First-principles data

1. Pd5AlGe in P4/mmm, No. 123: DFT-LDA (remark: doubtful: it includes the strain energy of another functional's geometry) formation energy -0.6 eV/atom
2. In5Ga2Sb3As4 in R3m, No. 160: DFT-LDA (remark: doubtful: it includes the strain energy of another functional's geometry) formation energy -0.1 eV/atom
3. Cd6Se3TeS2 in P31m, No. 157: r2SCAN meta-GGA formation energy -0.7 eV/atom
4. β-CoGa: rSCAN formation energy -0.2 eV/atom; vs experiment: formation enthalpy = -71 kJ/mol, or -0.37 eV/atom (B2)
5. Zn2SnO4 in I-42m, No. 121: HSE06 hybrid DFT (remark: doubtful: it includes the strain energy of another functional's geometry) formation energy -1.4 eV/atom
6. CsRb2LaI6 in R3, No. 146: HSE06 hybrid DFT (remark: doubtful: it includes the strain energy of another functional's geometry) formation energy -1.8 eV/atom
7. ordered MgTe0.5S0.5 in Cm, No. 8: SCAN+rVV10 formation energy -1.3 eV/atom
8. TaMoW3 in I4mm, No. 107: DFT (PBEsol) formation energy -0.1 eV/atom